Ti3Au4 (I4/mmm)
functional: PET-OMat-S (machine-learned potential)
elastic constant C44: 81.43 GPa
Poisson's ratio (Hill average): 0.325

La2Pt3NiSi4 (P-4m2, tetragonal), neutral Pt vacancy (4-fold site), vs. pure elements, 30 atoms/cell
functional: BEEF-vdW
remark: doubtful: it includes the strain energy of another functional's geometry
defect formation energy: 2.6 eV

Na4RuH6 (R-3c, rhombohedral), Mn incorporated on the Ru sublattice, substituted fraction x = 1/4
functional: DFT (r2SCAN)
remark: doubtful: the run may have ended in a false, metastable or unconverged electronic or spin state
substitution energy: 2.0 eV

TaTi3Ru4 (Im-3m, cubic)
functional: DFT (r2SCAN)
volume: 15 Å³/atom

CoCu2Al4 (C2/m, monoclinic)
functional: r2SCAN+rVV10
density of states within about 0.2 eV of the Fermi level: 0.456 states/eV per atom

TaAu2Cu (P4mm), (110) surface, 10.1 Å film
functional: DFT (r2SCAN)
density of states within about 0.2 eV of the Fermi level: 0.616 states/eV per atom

In4GaAl3Sb8 (Fmm2, orthorhombic), neutral In-on-Al antisite (site 1 of 2), vs. pure elements, 32 atoms/cell
functional: DFT (PBEsol)
remark: doubtful: it relaxed to a cell whose proportions differ from the given one's by over 8%
defect formation energy: 0.1 eV

BaMgAsH(11-20) surface (P3m1, trigonal), t_film = 6.8 Å
functional: TASK
electron affinity: 1.1 eV